Calculated properties

Crystal; Space group; Case; Theory; Remark; N(E) within ~0.4 eV of E_F [states/eV per atom]
LaTi2Co2; Fmmm; -; vdW-DF-cx; -; 0.922
Au9Ni2Li; P-3m1; constrained to the LiPd2Au9 lattice; DFT (r2SCAN); doubtful: the average over energy may be far from the value at the Fermi level itself, and can even change the other way; 0.648